Simulation summary

[r²SCAN] TaNbCo₃Ga (P6̄m2): density of states within about 0.4 eV of the Fermi level = 1.189 states/eV per atom